At the r²SCAN-D4//ωB97X-D3(BJ) level, the product complex for the gas-phase ligand-exchange reaction InF₃ + SnCl₄ → InClF₂ + SnCl₃F (S = 0) (remark: not checked against measurements) shows an enthalpy relative to the separated reactants at 298 K of -150.5 kJ mol⁻¹. At the PW6B95-D3(BJ)//ωB97X-D3(BJ) level, the pre-reaction complex of the gas-phase protolysis HfCl₄ + CH₃CH(CH₃)OH → Hf(CH₃CH(CH₃)O)Cl₃ + HCl (S = 0) (remark: not checked against measurements) shows an enthalpy relative to the separated reactants at 298 K of -87.7 kJ mol⁻¹. At the ωB97M-V//ωB97X-D3(BJ) level, the product complex of the gas-phase protolysis Sc(MeCp)3 + HI → Sc(MeCp)2I + MeCpH (singlet; MeCpH: 1-methylcyclopentadiene) (remark: not checked against measurements) shows an enthalpy relative to the separated reactants at 298 K of -148.0 kJ mol⁻¹. According to r²SCAN-D4//ωB97X-D3(BJ), the product complex of the gas-phase ligand exchange Pt(CH3)2(cod) + Al(N(CH3)2)3 → Pt(N(CH3)2)(CH3)(cod) + Al(N(CH3)2)2(CH3) (singlet; cod: 1,5-cyclooctadiene) (remark: not checked against measurements) has an enthalpy relative to the separated reactants at 298 K of -41.6 kJ mol⁻¹.